Compound & Symmetry & Method & Wavenumber ν̃ of the most intense IR line [cm⁻¹] & Maximum IR mode intensity [km/mol] & Total infrared absorption intensity [km/mol] & Frequency of the highest polar LO mode [cm⁻¹] \\
\hline
Ag$_{2}$TeSe$_{2}$S & Cc, no. 9 & r2SCAN+rVV10 and r2SCAN & 322 & 322 & 1323 & 336 \\
NaHSeO4 & P21/c & r2SCAN & 3118 & 1391 & 3867 & 3169 \\
SrBa$_{3}$Te$_{4}$ & Cmmm, no. 65 & r2SCAN+rVV10 and r2SCAN & 101 & 289 & 1164 & 148 \\
K$_{2}$ZnN$_{4}$H$_{8}$ & P$\bar{1}$, no. 2 & r2SCAN & 232 & 212 & 2572 & 3476 \\